Calculated properties

| Compound | Space group | System | Method | Remark | Result |
|---|---|---|---|---|---|
| Ta2WMo | P4mm | (1 1 0) facet, 9.0 Å film | LDA | - | WF 4.89 eV |
| Co2AgAl4 | R-3m | (11-20) facet, 7.0 Å film | r²SCAN | - | total magnetic moment per atom 0.36 μ_B/atom |
| vanadyl molybdate | P4/n | molybdenum-site manganese, 1 in 4 | PBEsol | - | D(E) averaged from about 0.4 eV below to about 0.4 eV above EF 0.151 states/eV per atom; spin polarization near the Fermi level -16.75 %; total magnetic moment per cell 3.001 Bohr magnetons; maximum local spin moment 2.390 Bohr magnetons |
| Ti4BN2 | Cmcm | neutral titanium vacancy defect (next to 3 N), 42-atom cell | r2SCAN+D3(BJ) | - | D(E) averaged from about 0.4 eV below to about 0.4 eV above EF 0.474 states/eV per atom |
| V7Pt | I4/mmm | vanadium-site niobium (next to 4 Pt and 10 V), 1 in 28 | r²SCAN | - | a-axis length 4.235 Å; length of lattice vector c 12.02 Å; doped-site bond distance d_avg, averaged over the 14 nearest neighbours 2.801 Å; lattice volume change on a per-atom basis 1.060 % |
| Ti5Pd | P2/m | - | PET-OMAD-S (machine-learned potential) | - | VRH shear modulus G 21.58 GPa; VRH Young's modulus 60.90 GPa; Poisson's ratio (Hill) 0.411; polycrystalline longitudinal sound velocity 4.882 km/s; transverse elastic wave velocity in the polycrystal 1.897 km/s; Debye temperature derived from elastic moduli 254.3 K |
| MgAg2SnSe4 | I-4 | silver-site cadmium (site 2 of 2), 1 in 8 | HSE06 | doubtful: it includes the strain energy of another functional's geometry | substitution energy 0.13 eV |
| AgSnBi | R-3m | neutral native silver interstitial, 24-atom cell | r2SCAN+SOC | - | D(E) averaged from about 0.4 eV below to about 0.4 eV above EF 0.312 states/eV per atom |
| TaNb2N3 | P-3m1 | neutral tantalum vacancy defect, 48-atom cell, from the pure elements | r²SCAN | - | E_form 1.66 eV |
| Ru3CoNiAl5 | P4mm | (110) surface, 4.2 Å film | LDA | doubtful | WF 4.78 eV |
| B2 GdCu | - | (1 1 0) facet, 7.3 Å film | HSE06 | doubtful: it includes the strain energy of another functional's geometry | E_surf 1.02 J/m² |
| Au2Sn | I4/mmm | (1 0 0) facet, 13.0 Å film | PBEsol | - | WF 4.64 eV |
| NbWIrO9 | P3 | - | r2SCAN+SOC | - | D(E) averaged from about 0.4 eV below to about 0.4 eV above EF 0.321 states/eV per atom |
| SrPb2O2Cl2 | C2/m | - | r2SCAN+rVV10 | doubtful | orientationally averaged effective hole mass (harmonic average) 2.605 m0 |
| Nb3W | R-3m | neutral W vacancy, 32-atom cell, Nb-rich | r²SCAN | - | E_form 3.42 eV |
| Al4NPAs2 | Pmm2 | O substituting for N, 1 in 4 | PBEsol | - | substitution energy -2.49 eV |